DFT results

Pb4S2SeTe (Cmmm) (-1% uniaxial strain along [010]) was studied in DFT (PBE), where its average volume per atom equals 30.2 Å³ per atom.
Within DFT (PBEsol), ordered NbAs0.5P0.5 (Cc) is found to have an average volume per atom of 16.3 Å³ per atom.
Mg3Zn5S7Se (P3m1) (-1% (11-20) biaxial strain) was studied in PET-OMat-S (machine-learned potential), where its average volume per atom equals 21.5 Å³ per atom.
Ba3ZrTi2O9 (P4mm) was studied in SevenNet-l3i5 (machine-learned potential), where its average volume per atom equals 14.0 Å³ per atom.